First-principles data

crystal, symmetry, case, theory, result
Ca2Pt3Ga, R-3m, -, r²SCAN, energy of formation -1.05 eV/atom
RaInAlSe4, P4/nbm, -, "r2SCAN+rVV10, without spin-orbit coupling, at 300 K", density-of-states mass of the electrons 0.33 mₑ; density-of-states mass of the holes 1.92 mₑ
In2SbP, I-42d, (110) surface, r2SCAN+rVV10, semilocal electron affinity 4.27 eV; semilocal ionisation energy 4.96 eV
Bi2Au4O5, Pnna, -, HSE, net moment 0.00 μB/atom